[LDA] PbSn2MgO4 (No. 107): average electron effective mass = 0.34 m₀
[PBEsol] Al2Sc2YN5 (No. 71): average electron effective mass = 0.31 m₀
[PBEsol] ordered Al2Sn0.5Si0.5O5 (No. 38): average electron effective mass = 0.53 m₀
[PBE+D3(BJ)] ordered W0.5Mo0.5Se2 (No. 51), atomically thin sheet, 3 layers thick: average electron effective mass = 0.71 m₀
[r2SCAN+D3(BJ)] AlIn2Ga3N6 (C2/m) (remark: doubtful): average electron effective mass = 0.27 m₀
[PBE] InBiF4 (P21): average electron effective mass = 0.84 m₀
[PW91] Ga2AlP2As (P3m1): average electron effective mass = 0.38 m₀
[LDA] LiO4I (No. 88): average electron effective mass = 0.45 m₀
[PBEsol] Ca6AsNSb2 (No. 225): average electron effective mass = 0.22 m₀
[vdW-DF2] 2H-WS2 (P63/mmc): average electron effective mass = 0.52 m₀
[SCAN] ordered Hf0.5Zr0.25Ti0.25O2 (No. 82): average electron effective mass = 2.86 m₀
[revTPSS] PbSe, atomically thin sheet: average electron effective mass = 0.13 m₀
[PBE+D3(BJ)] LiS (No. 194): average electron effective mass = 0.51 m₀
[PBEsol] CsRbPtCl6 (F-43m): average electron effective mass = 0.76 m₀
[PW91] ordered Hf0.25Zr0.25Ti0.5S2 (No. 1) (remark: doubtful): average electron effective mass = 2.00 m₀
[r2SCAN] InSc3O6 (R3): average electron effective mass = 0.61 m₀
[r2SCAN+rVV10] Ge2Bi2Se5 (No. 164): average electron effective mass = 0.17 m₀
[optB88-vdW] AlGa2B3N3As3 (P-62m): average electron effective mass = 0.30 m₀
[PBEsol] AlSc3InYN6 (No. 8): average electron effective mass = 0.37 m₀
[r2SCAN] InGa2B3N3P3 (P31m): average electron effective mass = 0.23 m₀
[PBE+D3(BJ)] InGaS2 (R3m): average electron effective mass = 0.16 m₀
[LAK] CdPSe3 (No. 148), atomically thin sheet, 1 ML: average electron effective mass = 0.21 m₀
[PBE] ordered Mg0.25Cd0.25Zn0.5O (No. 8): average electron effective mass = 0.17 m₀
[LDA] ordered Hf0.8Zr0.2S2 (No. 12) (remark: doubtful): average electron effective mass = 0.54 m₀
[PBE] LiNaCO3 (No. 12): average electron effective mass = 0.70 m₀
[PBEsol] MgCdSnGeO6 (R3): average electron effective mass = 0.23 m₀
[optB88-vdW] ordered InSe0.5S0.5 (No. 186): average electron effective mass = 0.10 m₀
[SCAN] ordered K0.5Na0.5Pd2O3 (No. 160) (remark: doubtful): average electron effective mass = 2.75 m₀
[PBEsol] SnGeSe2S2 (C2): average electron effective mass = 0.24 m₀
[GLLB-SC] OsRuP4 (P21/c): average electron effective mass = 0.65 m₀
[PBE] Hf4Sr2PbBaO12 (No. 123) (remark: doubtful): average electron effective mass = 0.85 m₀
[PW91] PbSnSTe (R3m) (remark: doubtful: the gap is so narrow that the bands may be inverted): average electron effective mass = 0.12 m₀